Calculated properties

| Formula | Symmetry | Case | Theory | Remark | Result |
|---|---|---|---|---|---|
| single N adatom on the Ir(100) surface | - | - | transition-state theory on r2SCAN+rVV10 | this method missed its lab check on barriers | site-to-site jump frequency per path along the easiest direction at 25 °C 4.8e+08 s⁻¹; site-to-site jump frequency per path along the easiest direction at 100 °C 2.9e+09 s⁻¹; site-to-site jump frequency per path along the easiest direction at 250 °C 2.1e+10 s⁻¹; site-to-site jump frequency per path along the easiest direction at 400 °C 6.5e+10 s⁻¹ |
| vacant O site near the interface of orthorhombic-phase Hf0.5Zr0.5O2(100) on amorphous Al2O3 | - | 0.0 Å into the amorphous Al2O3 from interface 1 | r2SCAN | one site in one model; one charge is only metastable; the glass itself may hold the carrier; a lower electronic state wasn't relaxed; the same calculation in HSE06 missed its lab check | ε(-1/-2) − E_VBM (orthorhombic Hf0.5Zr0.5O2) 4.91 eV |
| 4H-carborundum | P63mc, hexagonal | Hg dopant on a Si site, 4H polytype, charge 0, spin 1, on the hexagonal site of Si, about Cs symmetry, nucleus: C with 3 Si at 1.84 to 1.86 Å and 1 Hg at 2.19 Å, 3.54 Å from the atom with the most spin, mean of 2 alike | HSE06 | - | smallest-magnitude principal value of the ¹³C hyperfine tensor 0.33 MHz; middle principal component of the carbon-13 HFC tensor (ordered by magnitude) -2.79 MHz; ¹³C hyperfine principal value Azz (largest in magnitude) 50.0 MHz; part of the ¹³C hyperfine constant a_iso due to core-electron spin polarization -21.6 MHz |
| OH⁻-mediated Ge–O cleavage of Ge(OH)3-OSiH3, a cluster model of oxidized SiGe, in aqueous solution | - | 2 further explicit waters, etchant at 1 mol/L, associative path | r2SCAN-D4/SMD//B3LYP-D4 | this method missed its lab check | G(reactant complex) − G(separated reactants) at 25 °C -26.3 kJ mol⁻¹; ΔG at 25 °C from the separated reactants to the first transition state (Ge–O bond formation with hydrogen transfer) 2.2 kJ mol⁻¹; ΔG(INT) vs. separated reactants (adduct, 25 °C) -41.0 kJ mol⁻¹; ΔG of TS2 vs. separated reactants (Ge–O cleavage, 25 °C) -18.2 kJ mol⁻¹; ΔG(separated reactants → product complex) at 25 °C -39.7 kJ mol⁻¹ |
| interstitial O near the interface of monoclinic HfO2(001) on amorphous SiO2 | - | 0.1 Å into the amorphous SiO2 from interface 2, bonded to 2 Si at charge 0, bonded to 2 Si at charge -2 | TASK | one site in one model; includes a wider rearrangement of the stack; the defect moves or rebonds away from this site; its depth differs with its charge; the same calculation in HSE06 missed its lab check | defect level (0/-2) measured from the valence band edge of monoclinic HfO2 0.31 eV |
| single Zr adatom at a square-microfacet (A-type) step on the Re(0001) surface | - | - | transition-state theory on PBEsol with r2SCAN+rVV10's prefactor | the same calculation in r2SCAN+rVV10 missed its lab check on barriers | terrace hopping rate per path at 25 °C 1.2e+10 s⁻¹; terrace hopping rate per path at 100 °C 3.4e+10 s⁻¹ |
| normal Al-O bond at the orthorhombic HfO2(100)/amorphous Al2O3 interface | - | 1.1 Å into the amorphous Al2O3 from interface 1, total charge 0, reaction: Al-O + H2 → Al-H + H-O | r2SCAN+rVV10 | one path at one site in one model; may include a change elsewhere in the stack; r2SCAN's zero-point terms may not suit the hybrids; not checked against measurements | ETS − E(site⁰) − E(H2, gas) 2.51 eV |
| wurtzite Al0.67Sc0.33N(0001) capacitor with short-circuited Mo(110) electrodes | - | 8 cation planes thick, ordered alloy with zigzag chains of the rarer cation, bcc Mo strained to fit the film, abrupt single-domain model, with Hf in place of all the outermost cations at its top interface, polarized away from the top interface, planes counted from the interface that the polarization points away from | r2SCAN+rVV10 | not checked against measurements | DOS(EF) of cation plane 1 0.27 per eV per cation; DOS(EF) of cation plane 2 0.019 per eV per cation; DOS(EF) of cation plane 3 0.0014 per eV per cation; DOS(EF) of cation plane 4 0.00019 per eV per cation; DOS(EF) of cation plane 5 0.00026 per eV per cation; DOS(EF) of cation plane 6 0.0013 per eV per cation |
| bare (101) surface of anatase TiO2 | - | Cl atom (bonded to Si, and to Ti of the surface) of intact adsorbed SiMe3Cl, coverage 0.86 per nm² | r2SCAN ΔSCF on r2SCAN+rVV10 geometries | not checked against measurements; at best metastable, as a reacted form is lower | Cl 2p3/2 core-electron binding energy (CEBE) shift referenced to Cl attached to Si in an isolated Si(CH3)3Cl molecule -0.15 eV; initial-state part of the Cl 2p3/2 shift (relative to Cl bonded to Si in gaseous SiMe3Cl) 1.24 eV; final-state (screening) part of the Cl 2p3/2 shift (relative to Cl bonded to Si in gaseous SiMe3Cl) -1.39 eV |
| one-electron reduction of aqueous [Ni(NH3)5(H2O)]³⁺ to [Ni(NH3)5(H2O)]²⁺ | - | - | ωB97M-V/SMD//B3LYP-D4 with 12 explicit outer waters | the method's mean absolute error on like measurements is 0.19 V | standard half-cell reduction potential versus SHE 1.65 V |
| amorphous In-Ga-Zn-O (In:Ga:Zn = 3:1:1) | - | Ga atom (with a share of the trapped electrons; neighbours O at 1.90, 1.91, 2.09 and 2.21 Å; nearest metal In at 2.65 Å; 1.59 Å from the defect) at an O vacancy (charge 0; the missing O was bonded to 1 In and 2 Ga; nearest metals In at 1.5 Å, Ga at 1.6 Å, Ga at 2.4 Å, Zn at 2.7 Å and In at 3.4 Å) | r2SCAN | a learned potential made the glass | sphere-projected s population difference for the same atom (defective minus defect-free) 0.07 |
| TiN(100) with O on N sites, 11.2 per nm², starting from the bare surface | - | recoil ejection of TiO from the surface, kick along the outward normal to the group TiO as a whole with ligands that it shared with its neighbours, which has 4 Ti-O and 3 O-Ti bonds to the surface and whose Ti lies 0.88 Å below the highest atom, 0.71 nm² cell at 0 K | r2SCAN+rVV10 on r2SCAN geometries | not checked against measurements | rigid separation energy of neutral TiO from the surface (no atoms relaxed) 9.32 eV |